Simulation summary

SrZrO3 [Pnma] by r2SCAN -> peak center of the strongest Raman line 410 cm⁻¹, percentage of the total Raman spectral area in the strongest line 15, scattering efficiency of the most intense Raman band 28 ×10⁻⁹ per cm per sr, total Raman scattering efficiency 190 ×10⁻⁹ per cm per sr, ⟨ε_∞⟩ 4.25
Sm3CuSiS7 [P63] by r2SCAN -> peak center of the strongest Raman line 399 cm⁻¹, percentage of the total Raman spectral area in the strongest line 27, scattering efficiency of the most intense Raman band 390 ×10⁻⁹ per cm per sr, total Raman scattering efficiency 1500 ×10⁻⁹ per cm per sr, ⟨ε_∞⟩ 6.85